formula	space group	case	theory	remark	result
monoclinic ZrO2	P21/c	Ca on Zr's site next to F on O's site, charge 0, spin 1/2, on the O site with 3 Zr at a mean 2.09 Å, about C1 symmetry, nucleus: Zr with 7 O at 2.05 to 2.27 Å, 3.24 Å from the atom with the most spin	HSE06	this charge is never the stable one; the isotropic part lacks core polarization	⁹¹Zr anisotropic hyperfine coupling constant b (A∥ = a + 2b) 0.11 MHz
HN(CH3)2 adsorbed on the Al-terminated Ni2Al3(10-11) surface	-	-	rev-vdW-DF2	this method missed its lab check on binding energies	adsorption free energy in the harmonic approximation at 200 °C and 10 Pa -0.04 eV; adsorption free energy in the harmonic approximation at 300 °C and 10 Pa 0.22 eV; adsorption free energy in the harmonic approximation at 400 °C and 10 Pa 0.47 eV
A-type La2O3	-	Bi_La center, net spin 0 μB at charge 0 and 1 μB at charge -1, in a metastable form at charge 0	HISS	one charge is never the lowest (negative U); the host also self-traps holes; such values missed their lab check	vertical optical emission energy, defect to valence band, charge -1 before capture 3.04 eV
excess Ir atom in non-crystalline GeS2	-	charge -1, Fermi level at mid-gap, mean over cells' lowest sites	r2SCAN	not checked against measurements; a learned potential made the glass; the guest binds to a flaw of the glass in some cells	E_sol (ref. bulk Ir) -0.32 eV; E_sol (ref. free Ir atom) -7.42 eV
(110)Si/SiO2 structure	-	O atom (bonded to 2 Si at 1.62 to 1.66 Å with an angle of 155°; 2.9 Å from the defect's centre; 0.4 Å into the amorphous SiO2 from the interface) at a Si dangling bond (backed by two O and one Si) with added NH2 (charge 0; 1.7 Å into the amorphous SiO2 from the interface) in a stack	PBEsol ΔSCF on HSE06 geometries	atoms' shifts narrowly missed their lab check; one small model of the interface	O 1s binding energy shift with respect to the same atom without the defect 0.14 eV; O 1s binding-energy shift excluding final-state screening, vs. the same atom with no defect 0.18 eV; final-state contribution to the O 1s core-level shift relative to the same atom without the defect -0.04 eV
MgO	Fm-3m	B on Mg's site next to Na on Mg's site, in its lowest form at each charge	r2SCAN	not checked against measurements	relaxation volume at charge -1, Fermi level at the top of the valence band 6.7 Å^3; trace of the relaxation volume tensor for q = -1, E_F at the CBM -3.1 Å^3
C	Fd-3m	Mn on C's site, charge 0, spin 1/2, about D2d symmetry, nucleus: C with 3 C at 1.51 Å and 1 Mn at 1.76 Å, 1.76 Å from the atom with the most spin, mean of 4 alike	HSE06	-	smallest-magnitude principal component of the carbon-13 HFC tensor -22.8 MHz; ¹³C hyperfine tensor eigenvalue with the second-largest absolute value -23.5 MHz; ¹³C hyperfine principal value A_zz (largest in magnitude) -28.4 MHz; core-polarization correction to the ¹³C Fermi-contact hyperfine coupling 6.85 MHz
the reaction Mo((CH3)3CN)2(N(CH3)2)2* → Mo((CH3)3CN)2(N(CH3)2)* + N(CH3)2* on Mo(110) precovered with 14.3 Zn per nm²	-	1.75 nm² cell	harmonic transition-state theory on RPBE//rev-vdW-DF2	DFT didn't follow the whole path; may be too fast, as any rise to the separated fragments isn't counted	log10 of the reactive uptake coefficient per gas-surface collision at T = 300 °C -27.6
ZB GaAs	-	Zn_Ga-O_As associate, charge 0, C3v symmetry, local vibrational mode: the highest of 2, 2-fold degenerate	HSE06 at r2SCAN's lattice	-	vibrational wavenumber in the harmonic approximation using a cell with 64 sites and a single k point 397 cm^-1
wurtzite GaN	-	F_i-F_i associate, charge -1, Cs symmetry, atom: the defect's F with the shorter distance to its nearest Ga, with 3 Ga and 1 N as neighbours	r2SCAN	-	ω_E (stiffest axis, all other atoms clamped) 491 cm^-1; middle principal Einstein frequency of the atom with the rest of the lattice held fixed 367 cm^-1; lowest principal Einstein frequency of the atom with the rest of the lattice held fixed 300 cm^-1
the reaction PtF6* + H* → PtF5* + HF* on Pt(111)	-	-	rev-vdW-DF2	this method puts whole depositions too far uphill	surface reaction energy ΔE, each adsorbate in its own cell -0.76 eV
SiH3Cl* → SiH2Cl* + H* on the Ni-terminated (100) surface of δ-Ni2Si (b < a < c setting) with 2.9 PF3/nm² preadsorbed	-	1.05 nm² cell	harmonic transition-state theory on optB88-vdW//rev-vdW-DF2	the same calculation in rev-vdW-DF2 missed its lab check on clean surfaces' barriers	log10 γ (reaction probability per gas-phase collision with the surface, no blocking by the layer, 300 °C) 0.0
gaseous GeCl3(hfac)	-	name: trichloro(hexafluoroacetylacetonato)germane	binary-encounter-Bethe (BEB) theory on Hartree-Fock orbitals with an ωB97M-V threshold	not checked against measurements	electron-impact ionization rate constant (Maxwellian EEDF, T_e = 2 eV) 1.7e-16 m³/s; electron-impact ionization rate constant (Maxwellian EEDF, T_e = 3 eV) 2e-15 m³/s; electron-impact ionization rate constant (Maxwellian EEDF, T_e = 5 eV) 1.8e-14 m³/s; electron-impact ionization rate constant (Maxwellian EEDF, T_e = 10 eV) 1.2e-13 m³/s
P42/nmc tetragonal ZrO2 containing 6.25% tin on the metal sites	-	clamped to the polar phase's (111) plane at +2% biaxial strain, in its own lowest orientation, one quasi-random Zr30Sn2O64 cell	HSE06 on r2SCAN+rVV10 geometries	the same calculation in r2SCAN+rVV10 missed its lab check; the tetragonal cell is distorted, and is tetragonal only on average	ΔE vs. polar Pca21 film 13.4 meV per formula unit
amorphous Ga-Zn oxide (Ga:Zn = 5:1)	-	O atom (bonded to 2 Ga and 1 Zn; 2.22 Å from the defect) at an O vacancy holding two H (charge 0; as two H on metals; the missing O was bonded to 3 Ga; nearest metals Ga at 1.7 Å, Ga at 1.9 Å, Ga at 2.1 Å, Zn at 2.9 Å and Ga at 3.0 Å)	HSE06 on r2SCAN geometries	such values missed their lab check; a learned potential made the glass	¹⁷O NMR quadrupolar coupling parameter C_Q 4.72 MHz
rock-salt GaN co-doped with 25 at.% Be and 25 at.% Si (cation basis)	-	stress-free, one quasi-random Ga24Be12Si12N48 cell	r2SCAN+rVV10	-	Bader charge of Ga (average) 1.75 e; Bader charge of Si (average) 3.14 e; Bader charge of Be (average) 1.73 e; Bader charge of N (average) -2.10 e
(001)-oriented tetragonal SrTiO3 with a clean SrO-terminated surface	-	etch step COF2(g) → COF (on 1 O and 2 Sr) + F (on 3 Sr and 1 Ti), with the surface's Ti-O, Sr-O and Sr-O parted (COF2 breaking its C-F bond), 1.21 nm² cell	r2SCAN+rVV10	not checked against measurements	energy of the product relative to the separated reactants -4.07 eV
thermal ALD of CoSi2 on Si-terminated CoSi2(111) from Co(tmeda)Cl2, then SiCl4, then H2	-	doses: 10 Pa for 2 s then 100 Pa for 10 s then 100 Pa for 10 s, with 5 s purges, tmeda: tetramethylethylenediamine	a mean-field microkinetic model on RPBE//rev-vdW-DF2 (worse than guessing on published processes)	this model missed its lab check; growth from the precursor alone may be false; the precursor already loosens a ligand as it lands; the model has no sink for the precursor's carbon, so any that stays limits growth; some by-products' volatility is assumed; saturation is unsure, as dense layers rebuild the surface; self-limited growth, off the film's composition	net Co atom uptake per ALD cycle at 200 °C 0.30 atoms/nm²; net Si atom uptake per ALD cycle at 200 °C 0.00 atoms/nm²; net Co atom uptake per ALD cycle at 300 °C 0.36 atoms/nm²; net Si atom uptake per ALD cycle at 300 °C 0.00 atoms/nm²; net Co atom uptake per ALD cycle at 400 °C 0.33 atoms/nm²
corundum (Al2O3)	-	Va_O-Ca_Al associate, charge 0, spin 1/2, about C1 symmetry, nucleus: O with 4 Al at 1.87 to 1.98 Å, 3.28 Å from the atom with the most spin	DD-PBE0 on HSE06 geometries	-	Fermi contact hyperfine coupling a_iso of ¹⁷O -38.6 MHz; uniaxial hyperfine constant b of the oxygen-17 nucleus (A∥ = a + 2b) -6.39 MHz; nuclear quadrupole coupling constant of ¹⁷O 2.24 MHz; atomic spin population (Voronoi partitioning) 0.055 electrons
a-HfO2 with F coverage of 6.7 nm⁻²	-	C atom (bonded to 3 H and Ga; C-Ga 1.99 Å) of intact adsorbed GaMe3, coverage 0.84 per nm²	HSE06 ΔSCF on r2SCAN+rVV10 geometries	its lab check passed, but had no case like this; one small patch, and a learned potential made the glass; the surface is metastable, as it has a lower form	C 1s binding energy (referenced to the vacuum level of the adsorbate-free surface, calibrated to one measured line) 289.21 eV
fluorinated anatase TiO2(101), with 10.3 F per nm²	-	reaction TiH* + 3 F* → Ti vacancy + TiHF3(g) at a top Ti atom (originally bonded to 4 O and 2 F), 1.16 nm² cell	r2SCAN+rVV10	not checked against measurements; a state may be metastable	energy cost of releasing the etch product from the surface into the gas phase 3.74 eV
SiH3SiH2 adsorbed on Si-terminated Mo3Si(110) precovered with 3.7 N(CH3)2 per nm²	-	1.35 nm² cell	rev-vdW-DF2	this method missed its lab check on clean surfaces; the layer rearranges into a higher form than its reference, and a lower one may exist; an adsorbate has partly split; the search may have missed a lower arrangement of the layer	E_form using SiH4 gas and H2 gas as references -1.51 eV; change in adsorption energy relative to the clean surface (positive = weaker binding) 0.42 eV
amorphous Si2N2O with 1.7 NH2, 3.4 OH and 3.4 NH per nm²	-	band of the antisymmetric Si-N stretch of NH bonded to two Si (mixed with the Si-N stretch of NH2 bonded to Si; 3 modes per cell), 1.2 nm² cell	PBEsol	not checked against measurements; one small patch, and a learned potential made the glass	out-of-plane IR intensity per cell 54 km/mol
non-crystalline Hf2Si2O5N2	-	reaction Hf-O + NH3 → Hf-NH2 + H-O of one molecule with one Hf-O bond, at the bond with the lowest transition state found	r2SCAN on r2SCAN+rVV10 geometries	barely checked against measurements; a learned potential made the glass; probably about 0.2 eV too low, to judge by coupled cluster on molecules; the search is unsure in glasses with a metal; includes the molecule's move from another atom, where it may react more easily	energy barrier relative to the most stable pre-reaction complex at the bond 0.32 eV
bare Al(111)	-	N atom (bonded to 2 C and Ti, and to Al of the surface; one of 2 alike) of intact adsorbed Ti(NMe2)4, coverage 0.91 per nm²	PBEsol ΔSCF on r2SCAN+rVV10 geometries	not checked against measurements; partly dissociated, with a bond stretched by over 18%	N 1s BE shift vs. N bonded to 2 C and Ti in Ti(NMe2)4(g) (adsorbate-free surface WF added) -0.15 eV
hexafluorobutadiene adsorbed on fluorinated bixbyite In2O3(111), with 3.4 bridging F per nm²	-	coverage 0.56 per nm², intact	rev-vdW-DF2//r2SCAN+rVV10	not checked against measurements; electrons probably enter the slab's conduction band, so it's sensitive to the cell and method; a lower structure may have been missed; a bond of the surface opens	energy of adsorption, negative when adsorption is favorable -1.87 eV
In-Ga-O in the amorphous phase (In:Ga at. ratio 2:1)	-	Ga atom (bonded to 4 O; 2.82 Å from the defect) at interstitial H (charge -1; as a hydroxyl; nearest metals In at 2.5 Å, In at 2.6 Å, In at 2.7 Å, Ga at 2.8 Å and Ga at 3.1 Å)	LAK on r2SCAN geometries	such values missed their lab check; a learned potential made the glass; metals trap two of the electrons, and in HSE06 such forms are almost never as stable as charge +1; includes a lasting rearrangement of the glass; the sign means little, as η is near 1	⁷¹Ga quadrupolar coupling constant C_Q 17.9 MHz
wurtzite Zn0.67Mg0.33O containing 16.7 at.% strontium relative to total cations	-	stress-free, one quasi-random Zn24Mg16Sr8O48 cell	LDA	not checked against measurements	longitudinal bulk acoustic wave velocity along the c axis, open circuit 6.33 km/s
amorphous In-Ga oxide (In:Ga = 1:1)	-	O atom (bonded to 2 In and 1 Ga; 3.81 Å from the defect) at interstitial H (charge -1; as H on metal; nearest metals Ga at 1.5 Å, Ga at 2.6 Å, Ga at 2.9 Å, In at 2.9 Å and Ga at 3.0 Å)	r2SCAN	not checked against measurements; a learned potential made the glass; usually not the lowest form at this charge; includes a lasting rearrangement of the glass; without the cell's charged background, about 0.2 eV higher per unit of positive charge; with the core hole its sign may differ	initial-state O 1s core-level binding energy shift relative to the O average in the defect-free film -0.72 eV; initial-state contribution to the O 1s binding energy shift, referenced to the same atom with no defect present -0.48 eV
non-crystalline SiOCN with 11 atom % H (represented by Si40O40N18C10H14)	-	reaction Si-C + HBr → Si-Br + H-C of one molecule with one Si-C bond, at one 1.88 Å bond picked as typical, with the attacked Si bonded to 2 O, 1 N and 1 C, and the leaving C to 2 H and 2 Si at angles of 106°, 106° and 129° to the bond	r2SCAN on r2SCAN+rVV10 geometries	not checked against measurements; the glass is a bond-switching model	energy of the unreacted molecule adjacent to the bond vs. the isolated molecule and guest-free glass -0.23 eV
galena (PbS)	-	Sn_S center	r2SCAN+rVV10 with HSE06 band edges	a lower state may be missing; a charge may not be stable; unreliable, as a larger cell changes the relaxation energy greatly; this method missed its lab check on levels	Franck-Condon shift d_FC for capture of an electron by a center of charge -1 0.14 eV
HCOO/Ru(0001) with 2.5 acac nm⁻² preadsorbed	-	1.59 nm² cell, acac: acetylacetonate	optB88-vdW//rev-vdW-DF2	the same calculation in rev-vdW-DF2 missed its lab check on clean surfaces; the clean surface's cell may differ in width	change in adsorption energy relative to the clean surface (positive = weaker binding) -0.17 eV